GaB4P5 (R3m), Al substituting for Ga, 1 in 4 by DFT (r2SCAN) → substitution energy -0.3 eV
NiZrGeAs (P4/nmm, #129), aluminum incorporated on the nickel sublattice (Al_Ni), 1 in every 8 substituted by DFT (PBEsol) → substitution energy 0.1 eV
ScNi2B (P3212), Ag substituting for Ni, 1 in 18 by DFT (r2SCAN) → substitution energy 1.7 eV
Fe13Ga3 intermetallic (Amm2, #38), zinc incorporated on the gallium sublattice (Zn_Ga) (next to 12 Fe and 2 Ga), 1 in every 6 substituted by PET-OMat-S (machine-learned potential) → substitution energy 0.5 eV
HfRuCoAl intermetallic (F-43m, #216), tin incorporated on the aluminum sublattice (Sn_Al), 1 in every 8 substituted by rev-vdW-DF2 (remark: doubtful: it includes the strain energy of another functional's geometry) → substitution energy 1.5 eV
yttrium scandium nitride (YSc7N8) (Pmmm, #47), titanium incorporated on the scandium sublattice (Ti_Sc) (site 3 of 4), 1 in every 14 substituted by DFT (r2SCAN) → substitution energy 0.6 eV
Mg5Y3 intermetallic (Cmmm, #65), lithium incorporated on the magnesium sublattice (Li_Mg) (site 3 of 3), 1 in every 20 substituted by SevenNet-l3i5 (machine-learned potential) → substitution energy 0.4 eV
Sc12TiIn3 intermetallic (P4/mmm, #123), aluminum incorporated on the indium sublattice (Al_In) (site 1 of 2), 1 in every 6 substituted by AM05 (remark: doubtful: it includes the strain energy of another functional's geometry) → substitution energy 0.2 eV
In3GaAs3Sb (Pm, #6), hafnium incorporated on the indium sublattice (Hf_In) (next to 2 As and 2 Sb), 1 in every 12 substituted by SevenNet-l3i5 (machine-learned potential) → substitution energy 0.2 eV
TaCo2Cu (Fm-3m), Sc substituting for Ta, 1 in 8 by DFT (r2SCAN) (remark: doubtful: it includes the strain energy of another functional's geometry) → substitution energy 0.3 eV
Ca2PtAu intermetallic (P4/mmm, #123), indium incorporated on the gold sublattice (In_Au), 1 in every 8 substituted by PET-MAD-S 1.6 (machine-learned potential) → substitution energy 0.7 eV
Zr3ZnIn2 intermetallic (P4/mmm, #123), lead incorporated on the indium sublattice (Pb_In), 1 in every 18 substituted by PET-OMat-S (machine-learned potential) → substitution energy 0.5 eV
americium antimonide (AmSb) (R-3m, #166), gallium incorporated on the antimony sublattice (Ga_Sb), 1 in every 14 substituted by DFT (LDA) → substitution energy 1.8 eV
HfCrFeAl (F-43m), Os substituting for Fe, 1 in 8 by DFT (r2SCAN) (remark: doubtful) → substitution energy -1.1 eV
Ga2Se2Te (I41md), Sb substituting for Te, 1 in 6 by PET-OMat-S (machine-learned potential) → substitution energy 1.2 eV
hafnium tin sulfide (HfSn3S8) (Pm, #6), indium incorporated on the tin sublattice (In_Sn) (site 2 of 3), 1 in every 6 substituted by r²SCAN+rVV10 → substitution energy 0.6 eV
Ir2Si (Pnma), Pt substituting for Ir (site 1 of 2), 1 in 16 by MS0 (remark: doubtful: it includes the strain energy of another functional's geometry) → substitution energy 0.0 eV
Al6P5Sb (P3m1, #156), sulfur incorporated on the phosphorus sublattice (S_P) (site 5 of 5), 1 in every 15 substituted by WC (remark: doubtful: it includes the strain energy of another functional's geometry) → substitution energy 0.1 eV
HfTiZn2 intermetallic (P4/mmm, #123), tungsten incorporated on the titanium sublattice (W_Ti), 1 in every 8 substituted by MS1 (remark: doubtful: it includes the strain energy of another functional's geometry) → substitution energy 1.9 eV
tantalum niobium tungsten sulfide (TaNb2WS8) (Pmm2, #25), antimony incorporated on the sulfur sublattice (Sb_S) (next to 1 Nb and 2 Ta), 1 in every 16 substituted by r²SCAN+rVV10 → substitution energy 2.6 eV
MgZn3Ga2 intermetallic (Immm, #71), calcium incorporated on the magnesium sublattice (Ca_Mg), 1 in every 6 substituted by PET-OMat-S (machine-learned potential) → substitution energy -1.0 eV
WMoRu3Co3 intermetallic (P-6m2, #187), nickel incorporated on the ruthenium sublattice (Ni_Ru), 1 in every 9 substituted by DFT (r2SCAN) → substitution energy -0.1 eV
scandium zinc gallium oxide (ScZnGaO4) (R3m, #160), phosphorus incorporated on the oxygen sublattice (P_O) (next to 3 Sc and 1 Zn), 1 in every 16 substituted by SevenNet-l3i5 (machine-learned potential) → substitution energy 5.6 eV
Ti5Ru6Zn (C2/m), Nb substituting for Ti (site 2 of 3), 1 in 10 by DFT (PBEsol) → substitution energy 0.5 eV
TaMo3CN3 (P3m1, #156), silicon incorporated on the carbon sublattice (Si_C), 1 in every 4 substituted by DFT (r2SCAN) → substitution energy 3.0 eV
Pt3Sn2 intermetallic (Cmcm, #63), cadmium incorporated on the tin sublattice (Cd_Sn) (7-fold site), 1 in every 12 substituted by r²SCAN+SOC (remark: doubtful: it includes the strain energy of another functional's geometry) → substitution energy 1.0 eV
ScZr2As (Cmcm), Sb substituting for As, 1 in 6 by hybrid DFT (HSE06) (remark: doubtful: it includes the strain energy of another functional's geometry) → substitution energy 1.2 eV
Ga4Al2P3As3 (Pm, #6), tin incorporated on the aluminum sublattice (Sn_Al) (next to 2 As and 2 P), 1 in every 4 substituted by r²SCAN+rVV10 → substitution energy 2.2 eV
hafnium sulfide (HfS3) (P2_1/m, #11), copper incorporated on the sulfur sublattice (Cu_S) (site 1 of 3), 1 in every 24 substituted by r²SCAN+D3(BJ) → substitution energy 1.2 eV
V8W intermetallic (I4/mmm, #139), niobium incorporated on the vanadium sublattice (Nb_V) (14-fold site), 1 in every 24 substituted by r²SCAN+rVV10 → substitution energy 0.2 eV
magnesium mercury telluride (Mg3HgTe4) (P-43m, #215), bromine incorporated on the tellurium sublattice (Br_Te), 1 in every 16 substituted by DFT (r2SCAN) → substitution energy 0.1 eV
Rb2Cd2OSe2 (C2/m, #12), phosphorus incorporated on the selenium sublattice (P_Se), 1 in every 8 substituted by hybrid DFT (HSE06) (remark: doubtful: it includes the strain energy of another functional's geometry) → substitution energy 2.7 eV